DFT results

According to r2SCAN, grain-boundary Au in fcc Cu (Σ17 symmetric tilt, (410) plane, [001] axis) (one solute atom per 0.79 nm²) (remark: this method missed its lab check) has a segregation energy at the preferred site with respect to the substitutional position in bulk Cu (negative = exothermic) of -0.75 eV.